Task: estimate the optB88-vdW//rev-vdW-DF2 result for the loss of one H atom from adsorbed SiH₄ to the Mo(110) surface, leaving SiH₃* and H*, at a N(CH₃)₂ precoverage of 4.5 per nm² (simulation cell of 1.12 nm² in the surface plane) (remark: not checked against measurements; the layer rearranges into a higher form than its reference, and a lower one may exist; an adsorbed state may be short-lived; it may split as it lands).
Answer: reaction energy (each species adsorbed separately) -1.20 eV